An interstitial Pt atom (Pt$_{\mathrm{i}}$) in alpha-tellurium(IV) oxide was studied in HSE06 (remark: this charge state isn't settled), where its nearest-neighbor Pt-O distance (charge state +4) equals 1.94 Å, its nearest-neighbor Pt-O distance (charge state +2) equals 1.97 Å, its nearest-neighbor Pt-O distance (charge state 0) equals 1.98 Å, its nearest-neighbor Pt-O distance (charge state -2) equals 2.04 Å and its nearest-neighbor Pt-O distance (charge state -3) equals 2.05 Å.

Within DD-RSH-CAM, substitutional Pt on the Zn site (Pt$_{\mathrm{Zn}}$) in ordered Mg$_{0.5}$Zn$_{0.5}$O (Pmc2$_{1}$) (an ordered alloy) is found to have a nearest-neighbor Pt-O distance (charge state 0) of 2.12 Å, a displacement of Pt from the lattice site in charge state 0 of 0.21 Å, a nearest-neighbor Pt-O distance (charge state -1) of 2.05 Å, a displacement of Pt from the lattice site in charge state -1 of 0.66 Å, a nearest-neighbor Pt-O distance (charge state -2) of 2.02 Å and a displacement of Pt from the lattice site in charge state -2 of 0.92 Å.

Substitutional Pt on the Ge site (Pt$_{\mathrm{Ge}}$) in α-quartz germanium oxide was studied in HSE06, where its nearest-neighbor Pt-O distance (charge state +1) equals 1.83 Å, its displacement of Pt from the lattice site in charge state +1 equals 0.26 Å, its nearest-neighbor Pt-O distance (charge state 0) equals 1.91 Å, its displacement of Pt from the lattice site in charge state 0 equals 0.14 Å, its nearest-neighbor Pt-O distance (charge state -1) equals 1.95 Å and its displacement of Pt from the lattice site in charge state -1 equals 0.20 Å.